Computed values

Compound & Space group & Theory & Result \\
\hline
monoclinic As2Se3 & P21/c & the study of doping limits (r2SCAN+rVV10, against HSE06's band edges) & p-type doping limit above the valence-band top -0.08 eV; n-type doping limit below the conduction-band bottom 0.23 eV \\
Ag$_{2}$CdGeTe$_{3}$Se & P1 & the study of doping limits (r2SCAN, against HSE06's band edges) & p-type doping limit above the valence-band top 0.16 eV; n-type doping limit below the conduction-band bottom 0.188 eV \\
Hg4SeS3 & Pmn21 & the study of doping limits (r2SCAN+rVV10, against HSE06's band edges) & p-type doping limit above the valence-band top 0.06 eV \\
CuZn$_{2}$AlS$_{4}$ & I-4 & the study of doping limits (r2SCAN, against HSE06's band edges) & p-type doping limit above the valence-band top 0.43 eV; n-type doping limit below the conduction-band bottom 1.10 eV; lower doping limit 0.43 eV \\